Computed values

* AlLi2Cs3As2Te (Cmme): r²SCAN+rVV10 bulk modulus 21 GPa
* L21 MnRu2Si: r2SCAN meta-GGA bulk modulus 258 GPa
* MnCuP2S6 (C2): r²SCAN+rVV10 bulk modulus 33 GPa
* Cs8Zr4Ti12O35Te (P1): r2SCAN meta-GGA bulk modulus 45 GPa
* Co5As (P4/mmm): r2SCAN meta-GGA bulk modulus 132 GPa
* MgZn2Be3Te6 (C2): r²SCAN+rVV10 bulk modulus 54 GPa
* TaRbTeO6 (Imma): r2SCAN meta-GGA bulk modulus 129 GPa
* GdNaSi2N4 (I-4): r2SCAN meta-GGA bulk modulus 153 GPa
* Pt2NiP6 (P-3): r2SCAN meta-GGA bulk modulus 177 GPa
* CoSi4 (P4/mmm): DFT (PBEsol) bulk modulus 153 GPa
* CuBiSrS3 (Pnma): r2SCAN meta-GGA bulk modulus 52 GPa
* Ba3Ir4Zn4 (I-43m): r2SCAN meta-GGA bulk modulus 82 GPa